Relaxed structures from a DFT study of interstitial H near the interface of HfO2 on GaN(0001)

They can include metastable forms and reference structures, such as a clean host or a free molecule. Learned potentials proposed many of the starting structures, and made any amorphous part.

A periodic cell (Ga75H5Hf36N75O73, charge +1), relaxed in r2SCAN:
264
Lattice="11.4785 0 0 -0.4415 11.47 0 0.3635 -0.1144 23.3649" pbc="T T T"
N 6.718 0.42 0.073
N 8.948 2.603 0.065
N 5.777 3.377 0.071
N 2.564 3.975 0.107
N 10.979 4.725 0.133
N 4.893 6.377 0.108
N 1.834 7.025 0.128
N 10.252 7.873 0.093
N 0.999 10.252 0.104
N 0.57 1.589 0.167
N 7.001 8.635 0.202
N 4.166 9.345 0.207
N 8.012 5.637 0.261
N 9.329 10.926 0.319
N 3.67 0.977 0.363
Ga 4.369 4.567 0.714
Ga 0.558 8.429 0.695
Ga 8.817 9.077 0.714
Ga 8.483 0.846 0.771
Ga 10.732 2.912 0.801
Ga 7.548 3.787 0.769
Ga 1.26 5.263 0.79
Ga 9.837 6.107 0.815
Ga 5.841 10.079 0.834
Ga 2.8 10.594 0.758
Ga 5.394 1.626 0.864
Ga 2.245 2.199 0.887
Ga 6.631 6.858 0.934
Ga 3.554 7.603 0.878
Ga -0.337 11.387 0.975
N 8.467 0.763 2.741
N 7.575 3.813 2.745
N 4.443 4.572 2.715
N 0.514 8.392 2.702
N 8.882 9.135 2.719
N 5.38 1.54 2.798
N 2.268 2.256 2.825
N 10.677 3.001 2.777
N 1.357 5.316 2.755
N 9.777 6.1 2.774
N 6.664 6.853 2.84
N 3.578 7.618 2.809
N 5.825 9.975 2.791
N 2.731 10.666 2.752
N -0.375 11.415 2.873
Ga 6.713 0.272 3.418
Ga 3.61 0.978 3.397
Ga 8.902 2.534 3.397
Ga 5.796 3.334 3.386
Ga 2.695 4.057 3.394
Ga 11.085 4.798 3.398
Ga 8.018 5.586 3.415
Ga 4.887 6.331 3.418
Ga 1.798 7.101 3.386
Ga 10.225 7.894 3.369
Ga 7.128 8.663 3.397
Ga 4.057 9.416 3.393
Ga 0.983 10.141 3.411
Ga 9.308 10.914 3.395
Ga 0.503 1.748 3.452
N 5.804 3.308 5.346
N 6.703 0.236 5.366
N 3.602 0.989 5.353
N 0.496 1.759 5.398
N 8.898 2.525 5.368
N 2.703 4.063 5.359
N 11.092 4.812 5.369
N 8.008 5.588 5.373
N 4.91 6.35 5.37
N 1.816 7.106 5.356
N 10.215 7.884 5.354
N 7.126 8.644 5.361
N 4.046 9.402 5.357
N 0.954 10.162 5.37
N 9.324 10.929 5.356
Ga 8.461 0.737 6.004
Ga 5.372 1.509 5.96
Ga 2.276 2.267 5.974
Ga 10.658 3.037 6.022
Ga 7.572 3.8 5.987
Ga 4.472 4.569 5.983
Ga 1.375 5.328 6
Ga 9.776 6.093 5.984
Ga 6.677 6.866 5.998
Ga 3.583 7.625 5.988
Ga 0.505 8.383 5.988
Ga 8.882 9.156 5.988
Ga 5.806 9.919 5.991
Ga 2.725 10.675 5.984
Ga 11.093 11.435 5.985
N 11.53 -0.02 7.949
N 5.384 1.489 7.905
N 2.276 2.267 7.924
N 7.582 3.794 7.947
N 4.483 4.567 7.931
N 5.801 9.907 7.949
N 2.718 10.674 7.937
N 8.464 0.719 7.965
N 10.665 3.041 8.005
N 1.372 5.331 7.981
N 9.77 6.096 7.964
N 6.675 6.869 7.971
N 3.578 7.623 7.957
N 0.495 8.387 7.958
N 8.874 9.169 7.965
Ga 3.618 1 8.528
Ga 5.799 3.269 8.525
Ga 2.724 4.044 8.546
Ga 10.185 7.904 8.503
Ga 6.688 0.213 8.581
Ga 0.532 1.747 8.589
Ga 8.886 2.498 8.578
Ga 11.087 4.832 8.625
Ga 7.997 5.585 8.578
Ga 4.9 6.347 8.588
Ga 1.824 7.118 8.598
Ga 7.115 8.656 8.62
Ga 4.041 9.406 8.588
Ga 0.945 10.188 8.55
Ga 9.349 10.934 8.63
H 10.939 6.947 10.259
N 6.701 0.192 10.532
N 3.642 1.008 10.452
N 5.797 3.242 10.453
N 2.755 4.032 10.487
N 7.947 5.555 10.538
N 10.333 7.733 10.534
N 4.032 9.407 10.548
N 0.946 10.224 10.492
N 0.56 1.756 10.567
N 8.891 2.46 10.554
N 4.874 6.346 10.558
N 1.8 7.116 10.596
N 7.134 8.661 10.59
N 9.379 10.893 10.615
N 11.085 4.856 10.676
Ga 2.368 2.259 11.132
Ga 10.67 3.006 11.081
Ga 7.522 3.737 11.059
Ga 4.52 4.519 11.132
Ga 2.726 10.729 11.087
Ga 8.433 0.661 11.189
Ga 5.389 1.484 11.158
Ga 1.475 5.269 11.165
Ga 6.647 6.877 11.151
Ga 3.576 7.646 11.2
Ga 0.566 8.513 11.169
Ga 11.584 -0.017 11.272
Ga 5.757 9.943 11.28
Ga 9.6 5.968 11.414
Ga 8.813 9.192 11.368
O 10.59 2.8 12.932
O 7.524 3.653 12.923
H 9.094 9.012 12.864
O 2.5 11.018 12.867
O 5.361 1.28 12.957
O 2.507 2.372 13.019
O 4.828 4.23 12.951
O 2.086 5.264 12.959
O 6.41 6.902 12.984
O 0.616 8.63 13.018
O 0.324 0.08 13.133
O 8.316 0.583 13.113
O 9.161 6.201 13.137
O 3.387 7.866 13.078
O 5.643 9.917 13.13
Hf 8.818 2.453 13.936
Hf 1.541 7.038 13.909
Hf 0.698 1.938 13.996
Hf 6.488 5.107 14.096
Hf 3.916 0.833 14.166
Hf 5.138 8.041 14.193
Hf 3.389 4.352 14.366
Hf 1.235 10.201 14.364
O 4.732 6.038 14.622
O 11.434 5.979 14.675
Hf 6.883 11.084 14.684
O 6.834 8.997 14.966
O 8.926 4.097 15.082
Hf 9.437 6.178 15.083
O 1.872 0.803 15.16
O 1.5 3.418 15.188
O 3.09 10.452 15.169
O 10.462 1.841 15.373
O 2.431 5.918 15.431
O 5.556 0.406 15.547
O 7.755 1.689 15.543
O 3.977 2.538 15.46
O 1.468 8.279 15.486
O 7.438 6.34 15.602
O 6.035 4.097 15.768
O 11.328 10.149 15.813
O 8.561 10.711 15.872
O 4.302 8.385 16.116
Hf 0.709 4.938 16.332
O 9.697 7.932 16.256
Hf 10.719 0.173 16.683
Hf 5.998 2.231 16.712
Hf 7.828 8.824 16.664
Hf 9.364 3.13 16.94
O 10.004 5.243 16.875
Hf 4.197 10.401 16.859
Hf 2.989 7.136 17.01
Hf 2.515 2.213 17.057
O 6.251 10.193 17.1
Hf 0.008 8.592 17.213
O 4.651 5.854 17.305
O 2.434 4.351 17.365
Hf 6.67 5.466 17.435
O 0.729 6.59 17.512
O 0.852 1.176 17.562
O 7.528 3.456 17.601
O 11.413 3.562 17.581
O 3.554 0.52 17.709
O 6.869 7.515 17.923
O 2.059 8.912 17.869
O 9.798 1.423 18.051
O 4.431 2.838 18.104
O 10.643 10.21 18.207
O 6.116 0.921 18.347
O 8.203 9.578 18.661
Hf 3.824 4.737 18.809
O 8.435 5.831 18.801
O 4.445 9.823 18.835
Hf 10.412 5.649 18.873
O 3.079 6.731 19.069
O 10.473 7.677 19.119
Hf 11.534 2.258 19.194
Hf 6.388 10.578 19.153
O 2.141 2.71 19.315
O 5.865 4.865 19.26
Hf 4.318 1.157 19.631
O 10.067 3.728 19.604
Hf 7.904 7.599 19.724
Hf 2.865 8.941 19.72
Hf 9.647 10.489 19.956
O 11.403 0.574 20.327
O 8.358 0.174 20.425
O 6.442 8.938 20.447
O 2.363 10.739 20.352
O 5.709 0.061 20.735
O 5.541 2.513 20.693
O 1.365 5.126 20.699
O 1.358 7.91 20.842
O 3.898 4.705 20.962
O 9.044 8.75 20.998
O 10.069 5.907 21.058
O 4.004 7.925 21.123
Hf 6.148 4.417 21.174
O 6.895 6.467 21.178
O 11.171 9.874 21.246
O 2.956 1.502 21.337
O 11.666 2.872 21.277
O 7.929 3.426 21.259
Hf 10.849 7.846 21.301
Hf 2.135 3.355 21.437
Hf 2.634 6.446 21.416
Hf 7.088 1.341 21.491
Hf 1.449 -0.049 21.619
Hf 9.979 3.93 21.652
Hf 5.78 8.033 22.062
H 8.272 5.762 22.635
H 3.988 0.967 22.709
H 9.797 10.813 22.672

A periodic cell (Ga75H5Hf36N75O73, charge +1), relaxed in r2SCAN:
264
Lattice="11.4785 0 0 -0.4415 11.47 0 0.3635 -0.1144 23.3649" pbc="T T T"
N 6.719 0.413 0.076
N 8.947 2.595 0.062
N 5.78 3.365 0.066
N 2.564 3.97 0.103
N 10.979 4.721 0.132
N 4.895 6.371 0.104
N 1.834 7.02 0.127
N 10.252 7.87 0.093
N 0.997 10.247 0.105
N 0.569 1.579 0.164
N 7.002 8.63 0.2
N 4.167 9.338 0.208
N 8.013 5.631 0.258
N 9.329 10.92 0.322
N 3.67 0.968 0.36
Ga 4.372 4.558 0.707
Ga 0.558 8.425 0.697
Ga 8.817 9.072 0.718
Ga 8.483 0.84 0.774
Ga 10.731 2.905 0.798
Ga 7.548 3.781 0.769
Ga 1.26 5.258 0.789
Ga 9.837 6.104 0.815
Ga 5.842 10.073 0.836
Ga 2.799 10.586 0.758
Ga 5.394 1.617 0.866
Ga 2.245 2.191 0.882
Ga 6.634 6.853 0.933
Ga 3.556 7.596 0.877
Ga -0.338 11.378 0.979
N 8.469 0.755 2.744
N 7.577 3.808 2.744
N 4.446 4.563 2.705
N 0.514 8.384 2.703
N 8.883 9.128 2.721
N 5.379 1.532 2.798
N 2.267 2.245 2.819
N 10.677 2.994 2.773
N 1.357 5.309 2.754
N 9.778 6.096 2.771
N 6.668 6.848 2.839
N 3.579 7.61 2.808
N 5.828 9.968 2.792
N 2.728 10.657 2.752
N -0.375 11.407 2.878
Ga 6.713 0.265 3.42
Ga 3.609 0.968 3.396
Ga 8.902 2.527 3.397
Ga 5.799 3.326 3.384
Ga 2.699 4.047 3.383
Ga 11.082 4.792 3.394
Ga 8.022 5.58 3.418
Ga 4.891 6.322 3.41
Ga 1.797 7.096 3.388
Ga 10.225 7.888 3.375
Ga 7.132 8.657 3.403
Ga 4.058 9.411 3.389
Ga 0.982 10.131 3.417
Ga 9.308 10.905 3.404
Ga 0.503 1.741 3.451
N 5.807 3.3 5.343
N 2.712 4.047 5.345
N 6.702 0.231 5.366
N 3.603 0.975 5.352
N 0.495 1.752 5.397
N 8.898 2.519 5.366
N 11.086 4.807 5.362
N 8.016 5.585 5.375
N 4.918 6.339 5.359
N 1.815 7.099 5.361
N 10.217 7.878 5.356
N 7.131 8.64 5.366
N 4.047 9.399 5.351
N 0.95 10.148 5.38
N 9.323 10.918 5.364
Ga 8.46 0.732 6.005
Ga 5.371 1.503 5.96
Ga 2.278 2.254 5.967
Ga 10.655 3.034 6.019
Ga 7.575 3.797 5.986
Ga 4.477 4.561 5.976
Ga 1.377 5.304 5.973
Ga 9.782 6.097 6.003
Ga 6.681 6.859 5.996
Ga 3.595 7.618 5.966
Ga 0.495 8.371 6.007
Ga 8.89 9.143 6.016
Ga 5.807 9.914 5.989
Ga 2.72 10.663 5.988
Ga 11.09 11.428 5.989
N 5.378 1.485 7.906
N 2.279 2.249 7.916
N 7.584 3.795 7.944
N 4.489 4.56 7.925
N 1.382 5.29 7.941
N 3.603 7.614 7.93
N 5.794 9.905 7.944
N 2.703 10.658 7.946
N 11.529 -0.026 7.954
N 8.46 0.719 7.965
N 10.664 3.044 8
N 9.781 6.101 7.982
N 6.679 6.864 7.965
N 0.498 8.361 7.991
N 8.891 9.15 7.987
Ga 3.615 0.983 8.529
Ga 5.806 3.265 8.525
Ga 2.736 4.021 8.533
Ga 1.855 7.072 8.498
Ga 6.684 0.209 8.577
Ga 0.528 1.752 8.573
Ga 8.886 2.5 8.576
Ga 11.099 4.84 8.628
Ga 8.004 5.587 8.581
Ga 4.912 6.338 8.583
Ga 10.199 7.879 8.634
Ga 7.113 8.655 8.616
Ga 4.035 9.397 8.581
Ga 0.93 10.169 8.56
Ga 9.342 10.929 8.633
N 6.684 0.193 10.528
N 3.638 0.976 10.456
N 5.815 3.247 10.454
N 2.793 3.976 10.475
N 7.98 5.588 10.538
N 1.919 6.924 10.484
N 3.993 9.401 10.542
N 0.894 10.27 10.514
N 0.556 1.818 10.552
N 8.884 2.483 10.552
N 4.869 6.341 10.558
H 1.017 7.36 10.646
N 10.132 7.892 10.621
N 7.06 8.674 10.576
N 9.356 10.941 10.614
N 11.108 4.876 10.661
Ga 2.381 2.23 11.135
Ga 10.648 3.054 11.078
Ga 7.541 3.78 11.055
Ga 4.534 4.512 11.13
Ga 6.652 6.88 11.145
Ga 2.697 10.707 11.107
Ga 8.411 0.684 11.182
Ga 5.386 1.489 11.151
Ga 1.491 5.146 11.168
Ga 3.585 7.649 11.206
Ga 11.528 0.109 11.259
Ga 9.686 6.109 11.332
Ga 8.747 9.189 11.348
Ga 5.726 9.947 11.273
Ga 0.045 8.87 11.365
O 10.591 2.804 12.927
O 7.518 3.68 12.921
H 8.847 9.247 12.896
O 2.494 11.004 12.884
O 5.353 1.287 12.952
O 2.502 2.36 13.021
O 4.816 4.228 12.955
O 2.081 5.256 12.957
O 6.405 6.91 12.983
O 0.315 0.093 13.121
O 8.292 0.616 13.104
O 9.239 6.254 13.096
O 3.36 7.867 13.069
O 0.569 8.631 13.064
O 5.608 9.921 13.127
Hf 8.811 2.474 13.922
Hf 1.54 7.03 13.917
Hf 0.69 1.945 14.003
Hf 6.47 5.116 14.094
Hf 3.919 0.839 14.165
Hf 5.134 8.056 14.189
Hf 3.392 4.351 14.379
Hf 1.249 10.217 14.408
O 4.716 6.051 14.614
O 11.442 5.977 14.681
Hf 6.889 11.094 14.663
Hf 9.436 6.192 15.041
O 6.818 9.01 14.969
O 8.93 4.116 15.066
O 1.862 0.798 15.162
O 1.498 3.421 15.191
O 3.099 10.467 15.187
O 10.46 1.851 15.372
O 2.427 5.925 15.431
O 5.57 0.412 15.543
O 7.759 1.709 15.536
O 3.972 2.534 15.464
O 1.48 8.288 15.485
O 7.436 6.341 15.585
O 6.016 4.104 15.765
O 11.319 10.152 15.826
O 8.554 10.723 15.865
O 4.301 8.398 16.117
O 9.695 7.939 16.245
Hf 0.704 4.942 16.337
Hf 10.709 0.182 16.689
Hf 6.001 2.236 16.712
Hf 7.829 8.834 16.66
Hf 9.363 3.142 16.924
O 10.001 5.253 16.863
Hf 4.215 10.414 16.871
Hf 2.986 7.151 17.01
Hf 2.514 2.216 17.069
O 6.257 10.192 17.118
Hf -0.007 8.592 17.225
O 4.651 5.867 17.301
O 2.436 4.354 17.361
Hf 6.672 5.475 17.427
O 0.728 6.595 17.514
O 0.844 1.184 17.56
O 7.526 3.465 17.589
O 11.405 3.574 17.589
O 3.551 0.523 17.715
O 6.877 7.519 17.915
O 2.047 8.915 17.876
O 9.791 1.436 18.048
O 4.431 2.842 18.107
O 10.636 10.218 18.212
O 6.11 0.918 18.34
O 8.205 9.58 18.664
Hf 3.828 4.747 18.804
O 8.431 5.829 18.799
O 4.442 9.829 18.843
Hf 10.406 5.646 18.866
O 3.079 6.738 19.065
O 10.461 7.678 19.112
Hf 11.526 2.261 19.197
Hf 6.392 10.58 19.165
O 2.134 2.709 19.31
O 5.867 4.871 19.253
Hf 4.32 1.16 19.635
O 10.065 3.732 19.611
Hf 7.909 7.601 19.72
Hf 2.86 8.946 19.724
Hf 9.645 10.491 19.963
O 11.4 0.577 20.329
O 8.358 0.18 20.43
O 6.443 8.937 20.446
O 2.362 10.743 20.36
O 5.712 0.069 20.74
O 5.545 2.518 20.688
O 1.366 5.128 20.697
O 1.355 7.909 20.842
O 3.9 4.709 20.956
O 9.044 8.75 21.001
O 10.067 5.912 21.056
O 4.003 7.927 21.123
Hf 6.15 4.423 21.168
O 6.898 6.468 21.173
O 11.171 9.875 21.247
O 2.957 1.507 21.336
O 11.668 2.873 21.279
O 7.93 3.433 21.259
Hf 10.847 7.845 21.304
Hf 2.136 3.358 21.433
Hf 2.634 6.448 21.416
Hf 7.09 1.351 21.5
Hf 1.445 -0.045 21.624
Hf 9.98 3.934 21.657
Hf 5.781 8.03 22.062
H 8.272 5.758 22.632
H 3.993 0.958 22.707
H 9.798 10.807 22.675

A periodic cell (Ga75H5Hf36N75O73, net moment 1 μB), relaxed in r2SCAN:
264
Lattice="11.4785 0 0 -0.4415 11.47 0 0.3635 -0.1144 23.3649" pbc="T T T"
N 6.708 0.409 0.067
N 8.941 2.591 0.061
N 5.769 3.359 0.063
N 2.558 3.966 0.105
N 10.973 4.72 0.131
N 4.892 6.365 0.098
N 1.829 7.014 0.119
N 10.246 7.864 0.086
N 0.99 10.242 0.105
N 0.558 1.573 0.168
N 6.995 8.626 0.202
N 4.16 9.336 0.208
N 8.006 5.626 0.256
N 9.321 10.914 0.315
N 3.66 0.962 0.369
Ga 4.364 4.554 0.708
Ga 0.551 8.417 0.696
Ga 8.812 9.066 0.714
Ga 8.473 0.834 0.767
Ga 10.723 2.903 0.8
Ga 7.537 3.775 0.763
Ga 1.254 5.255 0.789
Ga 9.831 6.1 0.817
Ga 5.832 10.07 0.838
Ga 2.79 10.58 0.766
Ga 5.384 1.612 0.865
Ga 2.235 2.188 0.885
Ga 6.623 6.846 0.935
Ga 3.549 7.591 0.872
Ga -0.347 11.371 0.981
N 8.453 0.747 2.736
N 7.557 3.801 2.736
N 4.425 4.56 2.708
N 0.501 8.376 2.698
N 8.869 9.121 2.713
N 5.362 1.527 2.797
N 2.252 2.244 2.822
N 10.663 2.989 2.775
N 1.341 5.305 2.753
N 9.762 6.088 2.771
N 6.647 6.843 2.838
N 3.559 7.604 2.804
N 5.811 9.961 2.791
N 2.712 10.651 2.758
N -0.388 11.398 2.876
Ga 6.696 0.26 3.418
Ga 3.59 0.965 3.403
Ga 8.884 2.521 3.392
Ga 5.778 3.322 3.385
Ga 2.677 4.046 3.398
Ga 11.069 4.788 3.405
Ga 8.001 5.573 3.415
Ga 4.868 6.319 3.419
Ga 1.78 7.088 3.399
Ga 10.211 7.882 3.375
Ga 7.118 8.652 3.403
Ga 4.04 9.4 3.397
Ga 0.965 10.12 3.424
Ga 9.293 10.897 3.401
Ga 0.489 1.732 3.454
N 5.776 3.297 5.34
N 10.197 7.872 5.345
N 6.678 0.225 5.358
N 3.575 0.974 5.357
N 0.479 1.739 5.395
N 8.87 2.508 5.355
N 2.676 4.051 5.36
N 11.065 4.801 5.372
N 7.981 5.577 5.364
N 4.881 6.338 5.365
N 1.786 7.089 5.368
N 7.113 8.634 5.36
N 4.021 9.385 5.355
N 0.929 10.131 5.38
N 9.306 10.907 5.356
Ga 8.44 0.716 5.997
Ga 5.348 1.498 5.96
Ga 2.252 2.259 5.988
Ga 10.632 3.016 6.01
Ga 7.547 3.788 5.983
Ga 4.445 4.558 5.989
Ga 1.348 5.311 6.024
Ga 9.745 6.096 5.99
Ga 6.648 6.857 5.995
Ga 3.553 7.61 6
Ga 0.469 8.356 6.033
Ga 8.875 9.132 6.02
Ga 5.784 9.905 5.985
Ga 2.695 10.654 5.992
Ga 11.074 11.413 5.995
N 8.44 0.69 7.946
N 5.353 1.481 7.9
N 2.252 2.266 7.939
N 7.548 3.779 7.936
N 4.447 4.56 7.932
N 9.716 6.097 7.946
N 5.772 9.9 7.931
N 2.679 10.651 7.939
N 11.072 11.425 7.95
N 10.631 3.01 7.973
N 1.329 5.303 8.011
N 6.63 6.869 7.955
N 3.54 7.608 7.961
N 0.454 8.345 8.001
N 8.876 9.135 7.983
Ga 3.587 0.977 8.522
Ga 5.764 3.264 8.529
Ga 6.663 0.202 8.568
Ga 0.5 1.728 8.582
Ga 8.854 2.471 8.554
Ga 2.699 4.043 8.594
Ga 11.009 4.817 8.586
Ga 7.948 5.583 8.565
Ga 4.864 6.339 8.595
Ga 1.792 7.087 8.647
Ga 7.099 8.658 8.612
Ga 4.018 9.394 8.582
Ga 0.908 10.149 8.584
Ga 9.33 10.909 8.643
Ga 10.162 7.848 8.67
N 3.609 0.972 10.438
N 6.671 0.197 10.511
N 8.831 2.413 10.514
N 5.789 3.232 10.453
N 2.834 4.004 10.538
N 10.66 4.763 10.534
N 7.835 5.581 10.512
N 4.032 9.434 10.537
N 0.898 10.147 10.524
N 0.532 1.739 10.553
N 4.825 6.351 10.562
N 1.834 7.122 10.626
N 7.095 8.695 10.561
N 9.357 10.916 10.615
N 10.145 7.827 10.655
Ga 7.526 3.739 11.015
H 0.034 5.07 11.048
Ga 5.358 1.474 11.127
Ga 2.344 2.233 11.11
Ga 10.587 2.923 11.062
Ga 6.585 6.929 11.095
Ga 2.674 10.694 11.078
Ga 8.402 0.64 11.173
Ga 4.595 4.522 11.22
Ga 3.584 7.704 11.204
Ga 0.447 8.388 11.184
Ga 11.562 -0.051 11.288
Ga 9.478 6.124 11.345
Ga 5.762 9.958 11.259
Ga 8.848 9.154 11.351
Ga 1.83 5.319 11.454
O 5.343 1.332 12.929
O 10.619 2.781 12.921
O 7.617 3.655 12.867
O 6.421 7.006 12.937
H 8.829 9.219 12.903
O 2.532 10.955 12.872
O 2.492 2.23 12.97
O 5.067 4.358 13.027
O 0.648 8.575 13.048
O 8.319 0.631 13.102
O 2.623 5.331 13.144
O 3.437 7.953 13.09
O 5.69 10.004 13.122
O 0.336 0.058 13.157
O 8.985 6.122 13.155
Hf 8.854 2.474 13.923
Hf 1.662 7.007 13.915
Hf 0.76 1.952 13.981
Hf 6.801 5.252 14
Hf 3.913 0.834 14.123
Hf 5.176 8.16 14.182
Hf 1.257 10.171 14.358
O 0.044 5.922 14.61
Hf 3.894 4.542 14.675
O 4.997 6.227 14.734
Hf 6.936 11.106 14.654
O 8.855 4.158 15.047
O 6.882 9.031 14.959
Hf 9.554 6.225 15.07
O 1.893 0.792 15.17
O 3.122 10.467 15.179
O 1.525 3.352 15.259
O 10.455 1.902 15.397
O 5.607 0.408 15.506
O 7.781 1.718 15.544
O 4.061 2.504 15.495
O 2.529 5.952 15.516
O 1.522 8.265 15.502
O 5.976 4.155 15.618
O 7.568 6.408 15.658
O -0.103 10.164 15.846
O 8.598 10.722 15.878
O 9.755 7.96 16.237
O 4.333 8.448 16.153
Hf 0.787 4.92 16.316
Hf 10.734 0.195 16.666
Hf 6.002 2.242 16.653
Hf 7.85 8.81 16.658
O 10.048 5.239 16.811
Hf 9.366 3.157 16.911
Hf 4.252 10.467 16.854
Hf 2.524 2.202 17.014
Hf 3.005 7.231 17.033
O 6.302 10.187 17.111
Hf 0.025 8.61 17.244
O 4.627 5.812 17.264
O 2.462 4.302 17.371
Hf 6.663 5.505 17.39
O 7.497 3.511 17.516
O 0.735 6.586 17.512
O 0.845 1.223 17.562
O 3.538 0.516 17.718
O 11.421 3.656 17.664
O 6.851 7.525 17.934
O 2.022 8.931 17.922
O 9.808 1.468 18.04
O 4.467 2.853 18.094
O 10.639 10.243 18.214
O 6.078 0.89 18.278
O 8.476 5.845 18.741
O 8.22 9.557 18.668
Hf 3.829 4.739 18.809
Hf 10.461 5.626 18.841
O 4.455 9.811 18.822
O 3.121 6.75 19.07
O 10.488 7.673 19.11
Hf 11.537 2.274 19.197
O 5.878 4.909 19.244
Hf 6.395 10.57 19.151
O 2.193 2.682 19.334
Hf 4.306 1.2 19.601
O 10.047 3.726 19.624
Hf 7.93 7.587 19.709
Hf 2.881 8.972 19.744
Hf 9.648 10.493 19.959
O 11.391 0.592 20.343
O 8.353 0.184 20.413
O 6.455 8.937 20.448
O 2.358 10.756 20.364
O 1.402 5.123 20.641
O 5.707 0.086 20.707
O 5.555 2.533 20.659
O 1.365 7.908 20.839
O 3.922 4.712 20.969
O 10.087 5.908 21.04
O 9.051 8.746 20.997
O 4.008 7.934 21.138
Hf 6.152 4.436 21.155
O 6.921 6.468 21.175
O 11.177 9.876 21.238
O 11.684 2.896 21.277
O 7.926 3.434 21.262
Hf 10.856 7.844 21.292
O 2.963 1.5 21.366
Hf 2.155 3.354 21.426
Hf 2.642 6.451 21.404
Hf 7.079 1.35 21.487
Hf 1.44 -0.035 21.631
Hf 9.977 3.937 21.654
Hf 5.796 8.029 22.059
H 8.261 5.758 22.632
H 3.975 0.949 22.714
H 9.794 10.8 22.669
